DFT results

formula & symmetry & case & theory & remark & result \\
\hline
ZnGaInO4 & #10 & Ga-site Al complexed with a Zn vacancy (Al_Ga–V_Zn), cation-ordered cell, M = 1 μB at charge +1, M = 0 μB at charge 0 & HISS + one-dimensional multiphonon theory with HSE06 coupling & one charge is never the lowest (negative U); other routes probably dominate; such values missed their lab check badly, and real capture can be far faster & direct NMP electron capture cross section, 300 K, charge state +1 1.7e-15 cm² \\
4H-SiC & - & C antisite on the Si site complexed with a Si vacancy (C_Si–V_Si), hh configuration (hexagonal Si site + hexagonal Si site), total magnetic moment 1 μB for q = +1 and 0 μB for q = 0 & HISS + one-dimensional multiphonon theory with HSE06 coupling & the same atoms are lower as another defect; may be a broken-symmetry spin state; the spin is unsure; the carrier changes its orbital on the way; near or past the s-wave limit, so it only shows fast capture; such values missed their lab check badly, and real capture can be far faster & hole-capture cross section of the 0 charge state at 300 K, direct multiphonon process 4.6e-14 cm² \\
hexagonal GaN & - & Ga-site Be complexed with Ga-site Mg (Be_Ga–Mg_Ga), N↑ − N↓ equivalent to 1 μB at q = +1 and 0 μB at q = 0 & DD-r2SCAN + one-dimensional multiphonon theory with HSE06 coupling & one charge is never the lowest (negative U); the spin is unsure; from an extrapolated curve; such values missed their lab check badly, and real capture can be far faster & hole-capture cross section of the 0 charge state at 300 K, direct multiphonon process 1.2e-15 cm² \\
theta-Al2O3 & - & Al vacancy (V_Al), 4-fold O-coordinated Al site, mean distance 1.77 Å, total magnetic moment 3 μB for q = 0 and 2 μB for q = -1 & DD-r2SCAN + one-dimensional multiphonon theory with HSE06 coupling & the spin is unsure; from an extrapolated curve; near or past the s-wave limit, so it only shows fast capture; such values missed their lab check badly, and real capture can be far faster & hole-capture cross section of the -1 charge state at 300 K, direct multiphonon process 3.2e-14 cm² \\